We ran r2SCAN+rVV10 on a shorted capacitor with tetragonal (P42/nmc) ZrO2(100) meeting the terminal Ti plane of TiN(111) at both interfaces (8 cation planes thick, clamped to the polar phase's lattice, pseudocubic indices, fourfold axis in the plane along the polar phase's long axis, rock-salt TiN strained to fit the film, abrupt single-domain model) (remark: not checked against measurements; a band edge is near the Fermi level in r2SCAN+rVV10, so carriers may spill into the film) and found that its part of the energy relative to the polar capacitor that comes from the two interfaces and the field is -0.34 J/m².